Simulation summary

Within DFT-PBEsol, Hf$_{0.25}$Zr$_{0.75}$O$_2$ in space group Pca2₁ (No. 29) (stress-free, one quasi-random Zr24Hf8O64 cell, uniform polarization reversal with the polar and spacer layers swapping roles) (remark: not checked against measurements) is found to have a c-axis spontaneous polarization, half the polarization change on switching of 54.5 μC/cm².
Within DFT-r2SCAN, Sc-doped wurtzite AlN with Sc on 12.5% of cation sites (stress-free, one quasi-random Al42Sc6N48 cell, uniform polarization reversal through the layered hexagonal structure) is found to have a c-axis spontaneous polarization, half the polarization change on switching of 126.7 μC/cm².
Mg-doped wurtzite ZnO with Mg on 33.3% of cation sites ((0001) film at -3% biaxial strain, one quasi-random Zn32Mg16O48 cell, uniform polarization reversal through the layered hexagonal structure) was studied in r²SCAN+rVV10, where its c-axis spontaneous polarization, half the polarization change on switching equals 96.0 μC/cm², its mean anion travel with respect to the cation sublattice equals 1.405 Å and its effective anion charge averaged over the switching path equals -1.94 e.
wurtzite Al0.67Sc0.33N with B on 16.7% of the cation sites ((0001) film at +2% biaxial strain, one quasi-random Al24Sc16B8N48 cell, uniform polarization reversal through the layered hexagonal structure) was studied in DFT-PBEsol, where its c-axis spontaneous polarization, half the polarization change on switching equals 84.4 μC/cm².
B-doped wurtzite Ga$_{0.75}$Sc$_{0.25}$N with B on 16.7% of cation sites (stress-free, one quasi-random Ga28Sc12B8N48 cell, uniform polarization reversal through the layered hexagonal structure) was studied in DFT (LDA), where its c-axis spontaneous polarization, half the polarization change on switching equals 125.7 μC/cm².
Within DFT-r2SCAN, wurtzite AlN with Sc on 8.33% of the cation sites (stress-free, one quasi-random Al44Sc4N48 cell, uniform polarization reversal through the layered hexagonal structure) is found to have a c-axis spontaneous polarization, half the polarization change on switching of 129.2 μC/cm².
Within DFT-r2SCAN, Y-doped wurtzite AlN with Y on 50% of cation sites (stress-free, one quasi-random Al24Y24N48 cell, uniform polarization reversal through the layered hexagonal structure) is found to have a c-axis spontaneous polarization, half the polarization change on switching of 84.5 μC/cm².
Within DFT-PBEsol, Y-doped wurtzite Al$_{0.67}$Sc$_{0.33}$N with Y on 2.08% of cation sites (stress-free, one quasi-random Al31Sc16YN48 cell, uniform polarization reversal through the layered hexagonal structure) is found to have a c-axis spontaneous polarization, half the polarization change on switching of 106.5 μC/cm².
wurtzite-type GaN ((0001) film at +2% biaxial strain, uniform polarization reversal through the layered hexagonal structure) was studied in r²SCAN+rVV10, where its c-axis spontaneous polarization, half the polarization change on switching equals 126.8 μC/cm², its mean anion travel with respect to the cation sublattice equals 1.214 Å and its effective anion charge averaged over the switching path equals -3.04 e.
Y-doped wurtzite Al$_{0.75}$Sc$_{0.25}$N with Y on 16.7% of cation sites ((0001) film at +3% biaxial strain, one quasi-random Al28Sc12Y8N48 cell, uniform polarization reversal through the layered hexagonal structure) was studied in DFT-r2SCAN, where its c-axis spontaneous polarization, half the polarization change on switching equals 80.1 μC/cm².
wurtzite Al0.83Sc0.17N with Y on 8.33% of the cation sites (stress-free, one quasi-random Al36Sc8Y4N48 cell, uniform polarization reversal through the layered hexagonal structure) was studied in DFT-r2SCAN, where its c-axis spontaneous polarization, half the polarization change on switching equals 115.1 μC/cm².
wurtzite ZnO ((0001) film at +2% biaxial strain, uniform polarization reversal through the layered hexagonal structure) was studied in DFT (LDA), where its c-axis spontaneous polarization, half the polarization change on switching equals 79.4 μC/cm².